According to PBEsol+DMFT, Mg2NbO3 (C2/m) has a largest lasting moment of a d shell in the paramagnet of 1.050 μB, a largest instantaneous moment of a d shell of 1.805 μB and a mass enhancement of the quasiparticles of 3.107.
According to PBEsol+DMFT, VWSe3Te (P3m1) (with the lattice vectors of NbWSe3Te) has a largest lasting moment of a d shell in the paramagnet of 0.695 μB, a largest instantaneous moment of a d shell of 1.951 μB and a mass enhancement of the quasiparticles of 1.675.
According to PBEsol+DMFT, MgRh2PtB (P4/mmm) has a largest lasting moment of a d shell in the paramagnet of 0.133 μB, a largest instantaneous moment of a d shell of 1.170 μB and a mass enhancement of the quasiparticles of 1.185.
At the PBEsol+DMFT level, NbIrZn (P-6m2) shows a largest lasting moment of a d shell in the paramagnet of 0.116 μB, a largest instantaneous moment of a d shell of 1.753 μB and a mass enhancement of the quasiparticles of 1.071.
According to PBEsol+DMFT, marcasite-type RuAs2 has a largest lasting moment of a d shell in the paramagnet of 0.000 μB and a largest instantaneous moment of a d shell of 1.423 μB.
According to PBEsol+DMFT, Mo3S5Se (P3m1) has a largest lasting moment of a d shell in the paramagnet of 0.071 μB and a largest instantaneous moment of a d shell of 1.736 μB.
According to PBEsol+DMFT, MoHfFeAl (P4mm) has a largest lasting moment of a d shell in the paramagnet of 0.922 μB, a largest instantaneous moment of a d shell of 1.925 μB and a mass enhancement of the quasiparticles of 1.883.
At the PBEsol+DMFT level, gamma-MoC (P-6m2) (+3% biaxial strain parallel to (10-10), zero out-of-plane strain) shows a largest lasting moment of a d shell in the paramagnet of 0.059 μB, a largest instantaneous moment of a d shell of 1.715 μB and a mass enhancement of the quasiparticles of 1.068.
At the PBEsol+DMFT level, LaNi2Si2 (I4/mmm) shows a largest lasting moment of a d shell in the paramagnet of 0.086 μB, a largest instantaneous moment of a d shell of 0.996 μB and a mass enhancement of the quasiparticles of 1.207.
At the PBEsol+DMFT level, Zr2NbIr2 (Immm) shows a largest lasting moment of a d shell in the paramagnet of 0.107 μB, a largest instantaneous moment of a d shell of 1.706 μB and a mass enhancement of the quasiparticles of 1.024.
According to PBEsol+DMFT, HfZr2Rh6Ga3 (Immm) (at 7.5 GPa) has a largest lasting moment of a d shell in the paramagnet of 0.057 μB, a largest instantaneous moment of a d shell of 1.203 μB and a mass enhancement of the quasiparticles of 1.051.
At the PBEsol+DMFT level, RuSi2Al6 (P-62m) shows a largest lasting moment of a d shell in the paramagnet of 0.030 μB, a largest instantaneous moment of a d shell of 1.333 μB and a mass enhancement of the quasiparticles of 1.020.
At the PBEsol+DMFT level, CaCo2Ge2 (I4/mmm) shows a largest lasting moment of a d shell in the paramagnet of 0.107 μB, a largest instantaneous moment of a d shell of 1.387 μB and a mass enhancement of the quasiparticles of 1.280.
According to PBEsol+DMFT, ZrTi2O (Imma) has a largest lasting moment of a d shell in the paramagnet of 0.100 μB, a largest instantaneous moment of a d shell of 1.605 μB and a mass enhancement of the quasiparticles of 1.174.
According to PBEsol+DMFT, NbMn (Pm-3m) has a largest lasting moment of a d shell in the paramagnet of 0.137 μB, a largest instantaneous moment of a d shell of 1.848 μB and a mass enhancement of the quasiparticles of 1.251.
According to PBEsol+DMFT, ilmenite-type NaMnCl3 (biaxially strained by +3% in the (11-20) plane) has a largest lasting moment of a d shell in the paramagnet of 4.884 μB and a largest instantaneous moment of a d shell of 4.896 μB.